formula	space group	case	theory	remark	result
Mn10PbSi	C2/m	-	GGA-PBEsol	doubtful	formation energy from the elements 0.08 eV atom⁻¹
IrRhCuSi	F-43m	-	HSE	-	bulk modulus 270 GPa
BeHg3Te2S2	Cmm2	-	r²SCAN	doubtful: the cell and its end members may not have kept one structure	mixing enthalpy with respect to P-43m BeHg3Te4 and P-43m BeHg3S4 29.81 meV per atom
Cu3TaS2Te2	#35	uniaxial ε_[010] = +3%, ε⊥ = 0	HISS+SOC	-	computed energy gap 2.05 eV